Relaxed structures from a DFT study of B on In's site at the coherent twin boundary on (111) in InP (F-43m); a rotation twin

They can include metastable forms, forms that only their symmetry keeps from distorting, and reference structures, such as a clean host or a free molecule. Many lattices were held, and may come from another functional. Learned potentials proposed many of the starting structures, and made any amorphous part.

A periodic cell with the fault and a point defect at one site (1 B, 119 In and 120 P atoms), relaxed in r2SCAN:
240
Lattice="12.6145 -7.283 0 0 14.566 0 0 0 34.3467" pbc="T T T"
In 6.309 -3.633 0.029
In 10.517 -3.644 0.028
In 0.002 0.002 0.014
In 4.205 -0.006 -0.001
In 8.408 0.003 0.013
In 2.094 3.648 -0.002
In 6.315 3.648 0
In 10.507 3.639 0.029
In 0.007 7.284 0.028
In 4.205 7.283 0.014
In 8.403 7.284 0.03
In 2.101 10.933 0.029
P 12.613 -7.281 2.592
P 6.311 -3.622 2.611
P 10.525 -3.649 2.61
P 4.205 -0.008 2.574
P 8.412 0.001 2.592
P 6.318 3.65 2.575
P 10.5 3.633 2.611
P 2.093 3.65 2.574
P 0.017 7.282 2.61
P 4.205 7.288 2.593
P 8.394 7.282 2.611
P 2.1 10.944 2.611
In 10.518 -1.213 3.448
In 4.205 2.432 3.375
In 10.508 6.07 3.449
In 4.206 9.718 3.449
In 8.411 -4.851 3.466
In 2.102 -1.188 3.478
In 6.309 -1.188 3.478
In 0.018 2.419 3.478
In 8.393 2.418 3.478
In 2.122 6.063 3.478
In 6.288 6.062 3.479
In 0.001 9.715 3.466
P 4.205 2.43 5.937
P 8.41 -4.853 6.043
P 10.511 -1.211 6.021
P 10.514 6.072 6.022
P 0.001 9.713 6.042
P 4.205 9.711 6.022
P 2.108 -1.162 6.064
P 6.302 -1.163 6.063
P 0.046 2.411 6.064
P 8.365 2.41 6.064
P 2.142 6.041 6.064
P 6.268 6.042 6.064
In 10.529 -6.065 6.889
In 4.205 -2.423 6.871
In 8.4 -2.412 6.888
In 10.497 1.218 6.888
In 0.002 4.856 6.871
In 8.409 4.856 6.871
In 2.109 8.483 6.888
In 6.302 8.484 6.888
In 0.011 12.154 6.889
In 2.19 1.267 6.984
In 6.22 1.266 6.984
In 4.206 4.756 6.985
P 12.601 -2.419 9.45
P 8.423 4.864 9.449
P 4.205 12.123 9.449
P 10.593 -6.038 9.468
P 8.344 -2.374 9.467
P 10.432 1.245 9.467
P 2.116 8.413 9.467
P 6.294 8.413 9.467
P 0.066 12.192 9.468
P 2.498 1.442 9.6
P 5.913 1.441 9.6
P 4.205 4.4 9.601
In 8.411 -4.856 10.287
In 10.491 -1.201 10.299
In 2.187 -1.095 10.298
In 6.223 -1.096 10.298
In 0.145 2.442 10.298
B 4.205 2.427 10.295
In 8.265 2.442 10.298
In 2.163 5.937 10.298
In 6.247 5.937 10.298
In 10.533 6.081 10.3
In 0 9.71 10.287
In 4.205 9.687 10.3
P 4.205 2.426 12.377
P 8.41 -4.857 12.859
P 2.101 -1.205 12.862
P 6.31 -1.205 12.862
P 10.513 -1.215 12.87
P 0.009 2.419 12.862
P 8.402 2.419 12.862
P 2.113 6.064 12.862
P 6.298 6.064 12.862
P 10.512 6.067 12.871
P 0 9.709 12.858
P 4.205 9.709 12.871
In 4.205 0.08 13.582
In 2.173 3.599 13.583
In 6.237 3.598 13.582
In 6.307 -3.637 13.712
In 10.518 -3.646 13.711
In 8.411 -0.003 13.727
In 10.506 3.636 13.711
In 0.006 7.278 13.711
In 4.205 7.282 13.727
In 8.405 7.278 13.711
In 2.102 10.929 13.711
In -0.001 14.563 13.727
P 4.204 0.038 16.187
P 2.14 3.616 16.188
P 6.27 3.616 16.187
P 10.519 -3.653 16.285
P 6.311 -3.635 16.286
P 8.41 -0.004 16.299
P 10.505 3.63 16.285
P 0.01 7.277 16.285
P 4.205 7.279 16.299
P 8.399 7.277 16.285
P 2.098 10.93 16.285
P -0.001 14.562 16.298
In 4.204 -2.392 17.093
In 8.42 -2.433 17.149
In 2.115 1.216 17.121
In 6.294 1.216 17.121
In 10.518 1.202 17.149
In 0.035 4.831 17.094
In 4.205 4.836 17.122
In 8.373 4.83 17.094
In 12.604 4.85 17.149
In 2.106 8.502 17.148
In 6.303 8.502 17.149
In 10.505 8.485 17.149
P 4.205 -2.414 19.683
P 8.414 -2.433 19.725
P 2.106 1.213 19.702
P 6.301 1.213 19.701
P 10.514 1.208 19.725
P 0.015 4.844 19.683
P 4.205 4.846 19.702
P 8.395 4.845 19.683
P 12.61 4.85 19.724
P 2.103 8.498 19.724
P 6.306 8.497 19.725
P 10.509 8.491 19.724
In 2.103 -1.214 20.568
In 6.306 -1.214 20.569
In 10.527 -1.225 20.569
In 0.003 2.425 20.568
In 4.204 2.424 20.578
In 8.404 2.425 20.568
In 2.105 6.063 20.569
In 6.304 6.063 20.569
In 10.498 6.058 20.568
In 0 9.706 20.588
In 4.205 9.725 20.569
In 8.409 9.707 20.588
P 8.408 2.427 23.149
P 2.104 -1.215 23.15
P 6.307 -1.215 23.151
P 10.518 -1.219 23.151
P 0.001 2.426 23.15
P 4.204 2.425 23.158
P 2.103 6.065 23.151
P 6.308 6.066 23.151
P 10.506 6.064 23.151
P 0 9.709 23.165
P 4.205 9.715 23.151
P 8.41 9.709 23.166
In 6.306 -3.641 24.027
In 10.515 -3.644 24.027
In 4.205 -0.003 24.026
In 8.412 -0.002 24.016
In 2.101 3.639 24.028
In 6.307 3.64 24.026
In 10.509 3.64 24.027
In 0.002 7.279 24.028
In 4.205 7.282 24.017
In 8.408 7.28 24.028
In 12.613 7.28 24.016
In 2.103 10.925 24.027
P 6.307 -3.642 26.614
P 10.513 -3.64 26.615
P 0 0 26.607
P 4.204 -0.002 26.614
P 8.409 0 26.606
P 2.101 3.641 26.615
P 6.307 3.643 26.614
P 10.51 3.643 26.615
P 0 7.283 26.615
P 4.205 7.282 26.607
P 8.41 7.284 26.616
P 2.103 10.923 26.614
In 8.41 -4.853 27.48
In 12.613 -4.857 27.478
In 6.309 -1.214 27.477
In 10.51 -1.212 27.478
In 4.205 2.427 27.476
In 8.409 2.427 27.477
In 2.103 6.07 27.478
In 6.307 6.071 27.479
In 10.514 6.071 27.479
In -0.001 9.712 27.478
In 4.206 9.708 27.478
In 2.101 13.351 27.478
P 8.409 -4.853 30.06
P 12.611 -4.854 30.058
P 6.308 -1.214 30.056
P 10.507 -1.209 30.057
P 4.204 2.429 30.054
P 8.411 2.43 30.056
P 2.101 6.074 30.057
P 6.308 6.074 30.058
P 10.516 6.074 30.058
P -0.001 9.713 30.058
P 4.204 9.707 30.056
P 2.1 13.351 30.057
In 10.51 -6.066 30.928
In 8.41 -2.427 30.928
In 12.61 -2.423 30.913
In 2.101 1.214 30.915
In 6.308 1.215 30.915
In 10.513 1.218 30.927
In 4.205 4.858 30.915
In 8.413 4.86 30.915
In 12.613 4.856 30.928
In 2.1 8.501 30.927
In 6.308 8.501 30.928
In 4.205 12.136 30.913
P 8.414 -2.429 33.508
P 12.607 -2.421 33.492
P 2.102 1.216 33.493
P 6.307 1.216 33.493
P 10.516 1.213 33.507
P 4.205 4.857 33.493
P 8.417 4.862 33.494
P 12.61 4.854 33.508
P 2.103 8.504 33.507
P 6.307 8.504 33.508
P 10.508 8.496 33.508
P 4.205 12.132 33.493

A periodic cell with the fault and a point defect at one site (1 B, 119 In and 120 P atoms), relaxed in r2SCAN:
240
Lattice="12.6145 -7.283 0 0 14.566 0 0 0 34.3467" pbc="T T T"
In 6.308 -3.615 0.021
In 10.537 -3.648 0.02
In 8.421 -0.002 -0.001
In 10.492 3.634 0.021
In 0.023 7.271 0.02
In 4.208 7.295 -0.001
In 8.393 7.271 0.021
In 12.608 7.28 0.001
In 2.109 10.951 0.02
In 4.208 0.103 0.125
In 2.192 3.594 0.125
In 6.223 3.594 0.126
P 10.594 -3.674 2.593
P 6.303 -3.554 2.593
P 8.424 -0.005 2.57
P 10.437 3.607 2.594
P 0.073 7.237 2.593
P 8.342 7.236 2.594
P 4.208 7.299 2.57
P 12.605 7.278 2.571
P 2.115 11.013 2.593
P 4.208 0.455 2.738
P 2.497 3.417 2.737
P 5.919 3.418 2.738
In 8.414 -4.852 3.419
In 10.54 -1.224 3.416
In 2.165 -1.078 3.431
In 6.252 -1.079 3.43
In 0.148 2.414 3.431
B 4.208 2.43 3.434
In 8.269 2.414 3.431
In 2.191 5.954 3.43
In 6.225 5.954 3.431
In 10.491 6.057 3.415
In 0.005 9.714 3.419
In 4.209 9.74 3.416
P 4.207 2.429 5.52
P 8.412 -4.854 5.992
P 2.109 -1.209 5.993
P 6.304 -1.21 5.992
P 10.515 -1.213 5.988
P 0.007 2.431 5.993
P 8.407 2.431 5.994
P 2.104 6.064 5.992
P 6.308 6.064 5.994
P 10.512 6.07 5.988
P 0.002 9.712 5.992
P 4.207 9.712 5.988
In 2.173 1.255 6.722
In 6.24 1.254 6.722
In 4.206 4.777 6.722
In 10.517 -6.072 6.848
In 4.207 -2.428 6.849
In 8.413 -2.422 6.848
In 10.512 1.211 6.848
In 0.001 4.857 6.85
In 2.109 8.496 6.848
In 6.305 8.496 6.847
In 0 12.144 6.848
In 8.413 4.856 6.85
P 2.14 1.235 9.334
P 6.272 1.235 9.334
P 4.205 4.814 9.335
P 10.518 -6.067 9.429
P 8.407 -2.424 9.429
P 12.611 -2.425 9.427
P 10.509 1.216 9.429
P 8.414 4.858 9.428
P 2.105 8.492 9.429
P 6.308 8.492 9.428
P 0.005 12.142 9.429
P 4.206 12.134 9.427
In 2.11 -1.185 10.246
In 6.301 -1.185 10.246
In 0.029 2.42 10.246
In 8.382 2.419 10.246
In 2.124 6.049 10.246
In 6.286 6.049 10.246
In 8.411 -4.855 10.287
In 10.51 -1.211 10.289
In 4.206 2.428 10.292
In 10.516 6.071 10.289
In 0.002 9.711 10.287
In 4.206 9.707 10.289
P 2.101 -1.202 12.831
P 6.306 -1.202 12.831
P 0.01 2.42 12.831
P 8.397 2.42 12.831
P 2.113 6.062 12.831
P 6.295 6.061 12.831
P 10.513 -1.216 12.862
P 4.204 2.427 12.86
P 10.509 6.067 12.862
P -0.001 9.71 12.861
P 4.204 9.712 12.862
P 8.409 9.709 12.861
In 6.307 -3.629 13.705
In 10.523 -3.65 13.705
In 0 0 13.714
In 4.203 -0.004 13.713
In 8.406 0 13.713
In 2.099 3.642 13.713
In 6.308 3.641 13.713
In 10.499 3.632 13.705
In 0.011 7.276 13.706
In 4.203 7.279 13.713
In 8.396 7.275 13.706
In 2.101 10.937 13.705
P 6.302 -3.639 16.286
P 10.513 -3.647 16.286
P 4.2 -0.003 16.292
P 8.405 -0.003 16.291
P 2.098 3.638 16.292
P 6.303 3.638 16.292
P 10.503 3.636 16.286
P 0 7.276 16.286
P 4.2 7.28 16.291
P 8.401 7.277 16.286
P 12.611 7.28 16.291
P 2.099 10.927 16.286
In 8.408 -2.433 17.148
In 10.51 1.208 17.148
In 12.606 4.85 17.149
In 2.097 8.498 17.148
In 6.302 8.498 17.148
In 10.504 8.491 17.149
In 12.611 -2.432 17.158
In 2.098 1.21 17.156
In 6.302 1.21 17.156
In 4.2 4.852 17.156
In 8.403 4.851 17.158
In 4.2 12.137 17.158
P 8.407 -2.431 19.728
P 12.611 -2.431 19.736
P 2.099 1.212 19.734
P 6.303 1.211 19.734
P 10.509 1.21 19.728
P 4.2 4.853 19.734
P 8.404 4.852 19.736
P 12.609 4.852 19.729
P 2.098 8.495 19.728
P 6.303 8.496 19.728
P 10.507 8.493 19.729
P 4.2 12.136 19.736
In 12.609 -4.861 20.596
In 6.305 -1.217 20.596
In 10.507 -1.216 20.594
In 4.201 2.425 20.598
In 8.407 2.422 20.596
In 12.61 2.425 20.594
In 2.099 6.069 20.596
In 6.301 6.069 20.596
In 10.508 6.067 20.594
In 4.2 9.707 20.594
In 8.405 9.708 20.594
In 2.095 13.349 20.596
P 8.409 -4.856 23.173
P 6.309 -1.214 23.175
P 10.511 -1.215 23.173
P -0.001 2.424 23.175
P 4.204 2.427 23.176
P 8.409 2.424 23.175
P 2.104 6.07 23.175
P 6.304 6.07 23.175
P 10.511 6.068 23.172
P -0.001 9.71 23.173
P 4.204 9.71 23.173
P 2.099 13.353 23.175
In 6.306 -3.642 24.04
In 10.512 -3.642 24.041
In 4.204 -0.002 24.041
In 8.411 -0.003 24.049
In 2.101 3.641 24.041
In 6.308 3.641 24.041
In 10.511 3.641 24.04
In -0.001 7.281 24.04
In 4.204 7.286 24.049
In 8.409 7.282 24.04
In 12.61 7.28 24.049
In 2.102 10.924 24.04
P 6.307 -3.639 26.626
P 10.514 -3.642 26.627
P 4.206 -0.002 26.628
P 8.418 -0.004 26.639
P 2.101 3.643 26.627
P 6.31 3.642 26.628
P 10.511 3.641 26.626
P 0.002 7.281 26.626
P 4.206 7.291 26.639
P 8.41 7.281 26.626
P 12.609 7.279 26.64
P 2.104 10.926 26.627
In 8.41 -4.856 27.484
In 2.104 -1.214 27.494
In 6.309 -1.214 27.495
In 10.523 -1.219 27.504
In 0.001 2.428 27.495
In 4.205 2.428 27.483
In 8.412 2.428 27.494
In 2.104 6.07 27.494
In 6.309 6.07 27.494
In 10.504 6.063 27.505
In 0 9.711 27.483
In 4.206 9.723 27.505
P 8.412 -4.853 30.06
P 2.1 -1.212 30.075
P 6.314 -1.213 30.076
P 10.542 -1.228 30.089
P -0.001 2.425 30.076
P 4.207 2.43 30.062
P 8.415 2.426 30.075
P 2.106 6.075 30.075
P 6.308 6.075 30.075
P 10.487 6.055 30.089
P 0.002 9.713 30.059
P 4.207 9.744 30.089
In 8.423 -2.428 30.928
In 2.107 1.217 30.929
In 6.308 1.218 30.928
In 10.523 1.208 30.928
In 4.208 4.856 30.928
In 12.607 4.855 30.929
In 2.108 8.51 30.928
In 6.307 8.51 30.928
In 10.506 8.491 30.929
In 4.207 -2.391 30.979
In 0.032 4.84 30.979
In 8.383 4.84 30.979
P 8.431 -2.434 33.504
P 2.101 1.213 33.506
P 6.314 1.214 33.505
P 10.532 1.205 33.504
P 12.598 4.848 33.504
P 4.207 4.862 33.505
P 2.107 8.52 33.503
P 6.309 8.52 33.503
P 10.497 8.488 33.504
P 4.208 -2.345 33.575
P 0.073 4.817 33.575
P 8.342 4.817 33.575

A periodic cell with the fault and a point defect at one site (1 B, 119 In and 120 P atoms), relaxed in r2SCAN:
240
Lattice="12.6145 -7.283 0 0 14.566 0 0 0 34.3467" pbc="T T T"
P 12.608 7.285 2.079
P 10.506 -3.651 2.556
P 4.19 0.006 2.556
P 8.403 0.001 2.554
P 12.608 0.001 2.556
P 2.095 3.633 2.556
P 6.301 3.643 2.556
P 10.513 3.648 2.556
P 4.198 7.284 2.554
P 8.412 7.288 2.556
P 2.087 10.932 2.556
P 6.3 10.926 2.558
In 12.609 -4.936 3.284
In 2.026 -1.171 3.284
In 10.577 6.111 3.284
In 6.296 -1.211 3.404
In 10.507 -1.218 3.403
In 4.199 2.43 3.413
In 8.407 2.433 3.404
In 12.607 2.428 3.413
In 2.094 6.065 3.403
In 6.306 6.072 3.403
In 4.193 9.716 3.404
In 8.402 9.712 3.413
P 12.612 -4.897 5.889
P 2.062 -1.19 5.889
P 10.548 6.092 5.889
P 8.408 -4.855 5.986
P 6.299 -1.207 5.979
P 10.507 -1.22 5.978
P 4.202 2.429 5.985
P 8.415 2.431 5.978
P 12.612 2.429 5.985
P 2.102 6.063 5.978
P 6.311 6.076 5.978
P 4.194 9.714 5.978
In 10.519 -6.073 6.827
In 12.612 -2.466 6.796
In 4.167 -2.406 6.796
In 8.401 -2.427 6.845
In 2.092 1.21 6.827
In 6.308 1.221 6.845
In 10.514 1.21 6.845
In 4.209 4.856 6.845
In 8.443 4.877 6.795
In 12.613 4.866 6.827
In 2.096 8.493 6.845
In 6.302 8.505 6.845
P 10.516 -6.068 9.414
P 4.19 -2.417 9.392
P 8.406 -2.425 9.428
P 2.101 1.215 9.414
P 6.311 1.22 9.428
P 10.515 1.212 9.428
P 0.001 4.84 9.393
P 4.211 4.858 9.428
P 8.426 4.866 9.392
P 2.101 8.495 9.428
P 6.306 8.503 9.428
P 0.001 12.144 9.414
In 8.414 -4.854 10.284
In 2.099 -1.209 10.287
In 6.295 -1.213 10.275
In 10.52 -1.222 10.276
In 0.001 2.425 10.287
In 4.203 2.429 10.283
In 8.416 2.441 10.275
In 2.096 6.061 10.275
In 6.321 6.07 10.275
In 10.517 6.074 10.287
In 0.001 9.717 10.283
In 4.201 9.724 10.275
P 8.417 -4.854 12.862
P 2.108 -1.211 12.865
P 6.308 -1.214 12.856
P 10.521 -1.214 12.856
P 0.005 2.43 12.864
P 4.209 2.429 12.862
P 8.415 2.434 12.855
P 2.104 6.069 12.856
P 6.316 6.069 12.856
P 10.518 6.072 12.864
P 0.006 9.715 12.862
P 4.21 9.717 12.856
In 6.314 -3.64 13.725
In 10.518 -3.638 13.727
In 0.005 0.002 13.728
In 4.211 0.002 13.728
In 8.415 0.002 13.711
In 2.108 3.644 13.727
In 6.312 3.643 13.725
In 10.517 3.643 13.727
In 0.006 7.287 13.724
In 4.21 7.285 13.711
In 8.414 7.285 13.727
In 2.109 10.926 13.727
P 6.318 -3.642 16.305
P 10.522 -3.64 16.306
P 0.01 0 16.306
P 4.215 0 16.307
P 8.419 0 16.294
P 2.112 3.643 16.306
P 6.315 3.641 16.305
P 10.521 3.641 16.306
P 0.01 7.285 16.305
P 4.214 7.283 16.295
P 8.419 7.283 16.306
P 2.113 10.924 16.306
In 10.522 -6.069 17.169
In 4.216 -2.429 17.169
In 8.42 -2.425 17.169
In 2.113 1.214 17.169
In 6.32 1.212 17.169
In 10.519 1.212 17.168
In 0.01 4.857 17.168
In 4.215 4.858 17.169
In 8.418 4.854 17.168
In 2.115 8.495 17.169
In 6.315 8.495 17.168
In 0.01 12.138 17.169
P 10.518 -6.07 19.747
P 4.212 -2.43 19.747
P 8.418 -2.426 19.748
P 2.108 1.212 19.747
P 6.314 1.209 19.749
P 10.515 1.213 19.748
P 0.006 4.856 19.746
P 4.209 4.857 19.748
P 8.415 4.853 19.746
P 2.112 8.496 19.749
P 6.312 8.492 19.748
P 0.006 12.138 19.747
In 8.414 -4.856 20.606
In 2.109 -1.216 20.609
In 6.313 -1.219 20.615
In 10.521 -1.214 20.615
In 0.005 2.428 20.608
In 4.211 2.426 20.605
In 8.413 2.428 20.615
In 2.106 6.069 20.615
In 6.314 6.064 20.615
In 10.516 6.067 20.608
In 0.006 9.709 20.605
In 4.214 9.71 20.615
P 8.415 -4.859 23.184
P 2.106 -1.217 23.186
P 6.308 -1.224 23.194
P 10.521 -1.213 23.193
P 0.002 2.428 23.186
P 4.204 2.423 23.183
P 8.406 2.43 23.193
P 2.098 6.07 23.193
P 6.31 6.059 23.193
P 10.512 6.066 23.186
P 0.002 9.712 23.183
P 4.213 9.713 23.194
In 0.002 -0.002 24.043
In 8.411 -0.002 24.044
In 4.207 7.28 24.044
In 10.513 -3.644 24.054
In 4.207 -0.002 24.054
In 2.105 3.639 24.053
In 6.297 3.632 24.071
In 10.514 3.638 24.053
In 0.002 7.294 24.07
In 8.411 7.281 24.054
In 2.104 10.921 24.054
In 6.321 10.915 24.072
P 10.512 -3.64 26.641
P 4.206 -0.006 26.641
P 8.409 -0.002 26.627
P 2.099 3.644 26.64
P 10.506 3.639 26.64
P 4.204 7.281 26.627
P 8.406 7.278 26.641
P 2.105 10.921 26.641
P 0 14.563 26.627
P 12.613 0.03 26.66
P 6.277 3.623 26.66
P 6.334 10.905 26.662
In 6.314 -1.222 27.494
In 10.513 -1.207 27.494
In -0.001 2.423 27.488
In 4.171 2.407 27.545
In 8.399 2.423 27.493
In 12.612 2.463 27.545
In 2.099 6.077 27.493
In 6.299 6.061 27.494
In 10.513 6.068 27.489
In 4.212 9.705 27.494
In 8.441 9.69 27.547
In 2.1 13.35 27.49
P 12.61 -4.852 30.065
P 6.318 -1.226 30.069
P 10.507 -1.196 30.068
P 4.13 2.386 30.139
P 8.387 2.418 30.067
P 12.609 2.507 30.138
P 2.096 6.087 30.068
P 6.286 6.058 30.068
P 10.503 6.065 30.066
P 4.217 9.7 30.069
P 8.475 9.669 30.141
P 2.102 13.348 30.067
In 8.422 -2.444 30.933
In 12.608 -2.419 30.91
In 6.281 1.205 30.93
In 10.51 1.235 30.931
In 4.182 4.84 30.93
In 8.395 4.849 30.91
In 2.093 8.518 30.93
In 6.324 8.488 30.933
In 4.208 12.132 30.912
In 2.01 1.162 31.033
In 12.61 4.955 31.032
In 10.596 8.444 31.032
P 8.471 -2.477 33.505
P 12.607 -2.414 33.481
P 6.222 1.18 33.503
P 10.514 1.298 33.504
P 4.129 4.806 33.503
P 8.391 4.848 33.481
P 6.378 8.462 33.505
P 2.086 8.581 33.503
P 4.21 12.131 33.483
P 1.705 0.988 33.645
P 12.608 5.307 33.644
P 10.898 8.27 33.644
In 10.59 -3.76 34.338
In 4.054 -0.015 34.339
In 8.402 0.001 34.329
In 12.607 0.027 34.33
In 2.011 3.524 34.338
In 6.277 3.629 34.329
In 10.565 3.774 34.338
In 4.197 7.283 34.329
In 8.548 7.269 34.338
B 12.61 7.283 34.341
In 6.324 10.911 34.332
In 2.035 11.056 34.338
